compound, space group, case, functional, relaxation volume change ΔV_rel on pairing [Å³], maximum displacement d_max of the host atoms [Å], net Bader charge of silicon [e], nearest Si–Cu separation [Å], off-center displacement of Si [Å], net Bader charge of sulfur [e]
Cu, Fm-3m, "Si-S pair (Si on Cu's site and S on Cu's site), 108-site supercell, 4.46 Å apart, on lattice sites 4.37 Å apart, sharing 2 host neighbours", DFT (r2SCAN), -0.1, 0.05, 0.12, 2.50, 0.02, -0.75